crystal, space group, system, theory, theoretical minimum direct band gap [eV]
Li2NbBiO6, R3, +4.5% biaxial strain in the (0001) plane, DFT-PBEsol, 1.304
BaCaMg4P4, P2/m, -, DFT-PBEsol, 1.214